Simulation summary

## monoclinic Tl3Sr2PaSe6 (C2/m)
r²SCAN+rVV10 shifted to the HSE06 gap results
refractive index at 589 nm (along a): 2.72
refractive index at 589 nm (along b): 2.73
refractive index at 589 nm (perpendicular to the ab plane): 2.89

## tetragonal HgZn(SeCN)4 (I-4)
r²SCAN shifted to the HSE06 gap results
onset of direct absorption at 1 per μm: 3.65 eV
computed onset above band gap: 0.35 eV
onset of direct absorption at 10 per μm: 3.69 eV
direct absorption at 589 nm: 0.00 per μm
efficiency of an ideal solar cell 0.5 μm thick by direct absorption: 0.6 %